We ran RPBE on diffusion of the pair of substitutional Cu and a vacancy on Si sites along the (114)[1-10] symmetric tilt grain boundary in C11b WSi2 (remark: not checked against measurements) and found that its defect formation energy at the boundary minus that of the same defect in bulk WSi2 is -2.59 eV.